Simulation summary

Zr₄Sn₂CN (P-3m1) | DFT-PBEsol | cell volume per atom 17.2 Å^3/atom
HfSnSe₄ (P4/mmm), at 2 GPa | DFT-r2SCAN | cell volume per atom 24.0 Å^3/atom
BiMnO₂F₂ (C2/c) | PBE+U | magnetic moment per atom 0.67 Bohr magnetons per atom
GaS, sheet | DFT-PBE | CBM depth below vacuum 3.94 eV
W₂Se₃Te (P3m1) | PBE+D3(BJ) | cell volume per atom 20.8 Å^3/atom
TiMoIrAg (Pmm2) | DFT (LDA) | ΔHf -0.11 eV/atom
Fe₉Pt₂Pd (P4/mmm) | DFT-PBE | a 3.708 Å | length of lattice vector c 11.36 Å | D_calc 10.63 g/cm^3 | nearest-neighbor distance averaged over all atoms 2.622 Å | min. Fe–1NN distance 2.622 Å | d_max from Fe to its first coordination shell 2.654 Å
In₄Ga₂As₃Sb₃ (C2), -1.2% uniaxial strain along [001] | DFT-PBE | calculated band gap Eg 0.00 eV
W₄MoN₅ (Amm2) | DFT-PBE | a 2.901 Å | unit cell dimension b 2.871 Å | length of lattice vector c 24.84 Å | D_calc 14.47 g/cm^3 | nearest-neighbor distance averaged over all atoms 2.193 Å | min. Mo–1NN distance 2.205 Å
AlBAs2 (C2/m) | rev-vdW-DF2 | cell volume per atom 18.4 Å^3/atom
MgHf₂O₅ (Cmcm) | DFT-PBEsol (remark: doubtful: it includes the strain energy of another functional's geometry) | ΔHf -3.42 eV/atom
Co₂NiSn₂S₂ (C2/m) | DFT-PBE (remark: without LO-TO splitting) | highest Γ-point phonon frequency 388 1/cm
CaZn₂PSb (P3m1) | PET-MAD-S 1.6 (machine-learned potential) | ΔHf -0.66 eV/atom
SiGe (P6₃/mmc) | DFT (LDA) | density of states within about 0.2 eV of the Fermi energy 0.356 states/eV per atom | average Fermi velocity 11.26 10⁵ m/s | G_VRH 32.46 GPa | Young's modulus E in the Hill approximation 86.33 GPa | relative energy E_rel (reference: Pm structure) 321.0 meV atom⁻¹ | polycrystalline Poisson's ratio ν (Hill average) 0.330
Mg₂Ti₃O₈ (P6₃mc), +1.5% uniaxial strain along [0001] | DFT-PBEsol | E_strained − E_unstrained 1.038 meV atom⁻¹ | σ_uniaxial (tensile > 0) 2.120 GPa
Mg₃ZnSi₂O₈ (R-3m) | AM05 | ΔHf -2.55 eV/atom